| formula | symmetry | functional | calculated band gap [eV] |
|---|---|---|---|
| K<sub>3</sub>VO<sub>2</sub>(SO<sub>4</sub>)<sub>2</sub> | P2<sub>1</sub>, No. 4 | DFT-r2SCAN | 3.89 |
| NiCrTe<sub>3</sub> | R-3, No. 148 | DFT-HSE06 | 0.00 |
| InGaBr<sub>3</sub> | P2<sub>1</sub>/c, No. 14 | r2SCAN+rVV10 | 3.10 |
| Ca<sub>2</sub>Ni<sub>2</sub>Cu | Immm, No. 71 | DFT-r2SCAN | 0.00 |
| Ra2LaTaO6 | C2/m | DFT-HSE06 | 4.99 |
| α-strontium cyanamide | - | GW (G0W0 from r2SCAN) | 5.96 |
| C<sub>12</sub>H<sub>28</sub>N<sub>2</sub>O<sub>4</sub>Pd | P-1, No. 2 | DFT-HSE06 | 4.78 |
| CsBiFeCl<sub>6</sub> | C2, No. 5 | DFT-HSE06 | 3.72 |
| Ca<sub>2</sub>IrZn | Amm2, No. 38 | DFT-r2SCAN | 0.00 |
| K2Cu(SO4)2·6H2O | P21/c | DFT-r2SCAN | 1.45 |
| CsTl<sub>2</sub>PuI<sub>6</sub> | P1, No. 1 | DFT-HSE06 | 2.49 |
| Y<sub>4</sub>TiSi<sub>2</sub>O<sub>9</sub>F<sub>6</sub> | Cmcm, No. 63 | DFT-HSE06 | 4.58 |
| TlAlO2 | R32 | DFT-HSE06 | 3.40 |
| ordered Rb<sub>1.5</sub>Li<sub>0.5</sub>CeS<sub>3</sub> | C2/m, No. 12 | DFT-HSE06 | 2.46 |
| MoNi<sub>3</sub>P<sub>2</sub> | Pmc2<sub>1</sub>, No. 26 | DFT-HSE06 | 0.00 |
| CsAgZnCl4 | P21/m | DFT-HSE06 | 4.55 |
| TlAgIn<sub>2</sub>Cl<sub>8</sub> | R-3, No. 148 | DFT-HSE06 | 4.03 |
| Ca2Rh3Ir | R-3m | DFT-HSE06 | 0.00 |
| MnRh<sub>4</sub>Zn<sub>3</sub> | Pmmm, No. 47 | DFT-r2SCAN | 0.00 |
| K2BaNb2O7 | I4/mmm | DFT-HSE06 | 2.86 |
| Mg<sub>3</sub>Co<sub>2</sub>Ga | Fd-3m, No. 227 | DFT-r2SCAN | 0.00 |
| K2TlPuCl6 | P21/c | r2SCAN+U | 2.04 |
| Cm<sub>2</sub>Cl<sub>3</sub> | C2/m, No. 12 | DFT-HSE06 | 1.26 |
| Sn5Se5S | C2/m | DFT-HSE06 | 0.00 |